CuAlP2Se6 (R3); r2SCAN and r2SCAN+rVV10 (remark: signs depend on the cell's orientation); ionic contribution to the electro-optic coefficient r33 0.88 pm/V; ionic contribution to the electro-optic coefficient r22 -0.08 pm/V; ionic contribution to the electro-optic coefficient r51 -0.14 pm/V; ionic contribution to the electro-optic coefficient r13 -0.20 pm/V; ionic contribution to the electro-optic coefficient r11 -0.19 pm/V; ionic contribution to the electro-optic coefficient r41 -0.02 pm/V
NdPt (Cmcm); r²SCAN; electron-phonon coupling strength 0.35; percentage of the electron-phonon coupling constant λ from the three lowest branches 40 %; superconducting T_c without 4f moments 0.00 K; superconducting transition temperature from an anisotropic calculation without 4f moments 0.00 K; Sommerfeld constant γ including the electron-phonon factor (1 + λ) 4.0 mJ/(K² mol of formula units); spin-summed Fermi-level DOS 0.62 per eV per atom
orthorhombic Ni2Si; r²SCAN; average linear CTE at 100 K 6.0 ppm/K; average linear CTE at 200 K 9.7 ppm/K; average linear CTE at 300 K 10.9 ppm/K; average linear CTE at 400 K 11.4 ppm/K; average linear CTE at 500 K 11.7 ppm/K; average linear CTE at 700 K 11.9 ppm/K; vs experimental value: linear thermal expansion coefficient = 16.5 10⁻⁶/K (298 K)
Na2HgO2 (I4/mmm), n-type carriers; HSE06+SOC; thermopower S with 1e+18 carriers/cm³ at 900 K -703 μV/K; thermopower S with 1e+19 carriers/cm³ at 900 K -505 μV/K; thermopower S with 1e+20 carriers/cm³ at 900 K -306 μV/K; thermopower S with 1e+21 carriers/cm³ at 900 K -113 μV/K
BaFe3(PO4)3 (Imma); r2SCAN+U and HSE06; high-frequency dielectric constant 3.20; ionic contribution to the dielectric constant 6.38; refractive index (RI) 1.79; Δn 0.058; sub-bandgap reflectance 0.080; electronic polarizability α_e 24.0 Å³ per formula unit
BiFeVO5 (P-1); HSE06; high-frequency dielectric constant 4.68; refractive index (RI) 2.16; Δn 0.158; sub-bandgap reflectance 0.135; electronic polarizability α_e 14.5 Å³ per formula unit
Bi3In3S8 (R-3m); r2SCAN+SOC (remark: The undoped crystal's own electrons and holes change the coefficient by 10 μV/K or more up to 10²¹ per cm³ at 300 K, up to 10²¹ at 600 K and up to 10²¹ at 900 K, and the second set's often at heavier doping and lower temperature too. Those values, of which some even have their sign reversed, hang on the overlap, and on giving electrons and holes the same relaxation time. r2SCAN can close a real gap. HSE06 gives these bands no gap); equilibrium electron-hole pair density of the undoped crystal at 300 K 2.2e+21 per cm³; equilibrium electron-hole pair density of the undoped crystal at 600 K 2.2e+21 per cm³; equilibrium electron-hole pair density of the undoped crystal at 900 K 2.3e+21 per cm³
ZnFeF5·2H2O (Imma); r2SCAN+U; largest phonon frequency in the Brillouin zone 3680 cm⁻¹; highest zone-centre LO frequency 3680 cm⁻¹; phonon band centre 720 cm⁻¹; Debye temperature from the first moment of the phonon density of states 1382 K; width of the widest forbidden frequency range between phonon bands 1876 cm⁻¹; ZPVE 133.9 meV per atom
infinite-layer SrCuO2; r²SCAN; rms thermal displacement of Sr atoms parallel to c at 298 K 0.071 angstrom; rms vibrational amplitude of strontium in a direction perpendicular to c at 298 K 0.072 angstrom; rms thermal displacement of Cu atoms parallel to c at 298 K 0.084 angstrom; rms vibrational amplitude of copper in a direction perpendicular to c at 298 K 0.061 angstrom; rms thermal displacement of O atoms parallel to c at 298 K 0.098 angstrom; rms vibrational amplitude of oxygen in a direction perpendicular to c at 298 K 0.075 angstrom
SnGe (F-43m); r²SCAN (remark: may be too low, without LO-TO splitting); largest phonon frequency in the Brillouin zone 236 cm⁻¹
As2Se2S (C2/m); r2SCAN+rVV10; percentage change in lattice constant a for a volume change of 1% 0.64; Δb/b (%) per 1% ΔV/V 0.03; percent change in lattice parameter c per 1% change in volume 0.32
Ba2ScAlS5 (Cmc21); r2SCAN+rVV10 (remark: without LO-TO splitting); highest-frequency Γ mode without LO–TO splitting 505 cm⁻¹
Cu4ZrSe4 (I-42m); r²SCAN; average LO phonon energy 25 meV
Bi4Te3Se3 (R3m), at 300 K; r2SCAN+rVV10; median MFP of heat-carrying phonons 38 nm; κ-weighted median phonon speed 1.3 km s⁻¹; τ_median of heat-conducting phonons 24 ps
CaSnS2F (P4/nmm), for T = 300 K; r2SCAN+rVV10; phonon frequency at 50% of cumulative κ_lat (grain size 100 nm) 107 cm⁻¹; phonon frequency at 90% of cumulative κ_lat (grain size 100 nm) 228 cm⁻¹
double perovskite LiLa2ReO6; r²SCAN; rms vibrational amplitude of lithium along a single axis at T = 298 K 0.124 angstrom; rms vibrational amplitude of lanthanum along a single axis at T = 298 K 0.082 angstrom; rms vibrational amplitude of rhenium along a single axis at T = 298 K 0.065 angstrom; rms vibrational amplitude of oxygen along a single axis at T = 298 K 0.091 angstrom
MgBe2N2 (P-3m1), holes; HSE06+SOC; thermopower S with 1e+18 carriers/cm³ at 600 K 688 μV/K; thermopower S with 1e+19 carriers/cm³ at 600 K 490 μV/K; thermopower S with 1e+20 carriers/cm³ at 600 K 294 μV/K; thermopower S with 1e+21 carriers/cm³ at 600 K 123 μV/K
Sr2BiVO6 (Cmc21); r²SCAN; square root of the a-axis mean-square displacement of Sr at 298 K 0.097 angstrom; u_rms(Sr) along b at 298 K 0.113 angstrom; rms thermal displacement of Sr atoms parallel to c at 298 K 0.092 angstrom; square root of the a-axis mean-square displacement of Bi at 298 K 0.097 angstrom; u_rms(Bi) along b at 298 K 0.087 angstrom; rms thermal displacement of Bi atoms parallel to c at 298 K 0.081 angstrom
Mn(AsF6)2 (I-42d); r2SCAN+U and HSE06; static k value 4.5
Zr2AlC (R-3m); r²SCAN; temperature coefficient of resistivity at 300 K 0.38 % per K; ρ(77 K) 3.8 uOhm cm; 8 nm wire resistivity at 300 K along the best of three axes 29 uOhm cm; current-weighted average electron MFP ⟨ℓ⟩ at 300 K 8.4 nm; Drude lifetime τ_D at T = 300 K 13 fs; Wiedemann–Franz estimate of κ_e at T = 300 K 30 W m-1 K-1
α-MnMoO4-type CrVO4; r2SCAN+U and HSE06; static k value 9.7
BiGaS3 (Ama2); r2SCAN+SOC; ratio of a-axis electrical conductivity to relaxation time at 900 K without doping 0.00060 ×10¹⁸ per Ω m s; intrinsic electrical conductivity in the b direction divided by the relaxation time at 900 K 0.00039 ×10¹⁸ per Ω m s; undoped electrical conductivity over relaxation time along the c axis at 900 K 0.00017 ×10¹⁸ per Ω m s
K2PbO3 (Cmc21), for T = 300 K; r²SCAN; κ_L 1.7 W m-1 K-1; monoisotopic lattice thermal conductivity 1.7 W m-1 K-1; lattice thermal conductivity κ_L for 100 nm grains 1.4 W m-1 K-1; lattice heat diffusivity 0.88 mm²/s; constant-volume heat capacity 1.96 MJ/(m³ K); heat-capacity-weighted relative anharmonic linewidth (% of phonon frequency) 4.8
Sr2RhTaO6 (I4/m); r2SCAN+SOC (remark: The undoped crystal's own electrons and holes change the coefficient by 10 μV/K or more up to 10¹⁸ per cm³ at 900 K, and the second set's often at heavier doping and lower temperature too. Those values hang on the gap, and on giving electrons and holes the same relaxation time. r2SCAN usually makes a gap too narrow. HSE06 gives these bands a gap of 2.99 eV); ratio of a-axis electrical conductivity to relaxation time at 900 K without doping 0.0032 ×10¹⁸ per Ω m s; undoped electrical conductivity over relaxation time along the c axis at 900 K 0.0011 ×10¹⁸ per Ω m s